Simulation summary

Compound; Theory; Remark; Interface spacing [angstrom]
Zn(0001) deposited on CaCO3(10−14); r2SCAN+rVV10; -; 2.50
Zn(0001) deposited on SrMoO4(112); r2SCAN+rVV10; -; 1.98
TiAl(101) deposited on SrO-terminated SrTiO3(001); r2SCAN+rVV10; the interface didn't stay intact; 2.31
Mo(110) deposited on MgWO4(−111); r2SCAN+rVV10; -; 1.68
K(110) on TaN(110) (rock salt structure); r2SCAN+rVV10; -; 2.11
Ni(111) deposited on NaCl(110); r2SCAN+rVV10; -; 2.46
Al(111) deposited on TaN-terminated Ta2N(11−21); r2SCAN+rVV10; -; 2.22
Tl(0001) deposited on corundum-type Al2O3(0001); r2SCAN+rVV10; -; 2.46
In(101) deposited on Pt2Si(101); r2SCAN+rVV10; -; 1.92
AgMg(110) deposited on rock salt-type TaN(110); r2SCAN+rVV10; -; 2.30
Pt(001) deposited on Sn-terminated CaSnO3(010); r2SCAN+rVV10; -; 2.00
Pb(111) deposited on YPO4(100); r2SCAN+rVV10; -; 2.50
Pd(001) deposited on corundum-type Al2O3(01−12); r2SCAN+rVV10; -; 2.05
CuZn(110) deposited on baddeleyite-type ZrO2(−111); r2SCAN+rVV10; -; 1.69
Au(111) deposited on TiO2-terminated BaTiO3(001); r2SCAN+rVV10; -; 2.76
Ag(001) on LaAlO3(10−14) (rhombohedral perovskite structure); r2SCAN+rVV10; -; 2.14